We ran r2SCAN+rVV10 on cadmium silicon phosphide (space group #29) and found that its net moment is 0.00 μB/atom.
We ran DFT-PBEsol on Ti3HgC (space group #221) and found that its net moment is 0.00 μB/atom.
We ran DFT (r2SCAN) on BaAu4Cd2 (space group #58) and found that its net moment is 0.00 μB/atom.
When CaGaC3 (space group #191) is calculated with DFT (r2SCAN), the net moment is 0.00 μB/atom.
When tin tungstate (space group #14) is calculated with r2SCAN+rVV10, the net moment is 0.00 μB/atom.
We ran DFT (r2SCAN) on TlSb2 (space group #74) and found that its net moment is 0.00 μB/atom.
When Mg2Ga2N (space group #164) is calculated with r2SCAN+rVV10, the net moment is 0.00 μB/atom.
We ran DFT (r2SCAN) on KNa2VO4 (space group #11) and found that its net moment is 0.00 μB/atom.
We ran DFT (r2SCAN) on Au2Zn2Sn (space group I4/mmm) and found that its net moment is 0.00 μB/atom.
When YPd5P (space group #123) is calculated with DFT-PBEsol, the net moment is 0.00 μB/atom.
When Ba2Sn (space group Pnma) is calculated with DFT (r2SCAN), the net moment is 0.00 μB/atom.
When Li2CoRhO4 (space group #166) is calculated with DFT-PBEsol, the net moment is 0.00 μB/atom.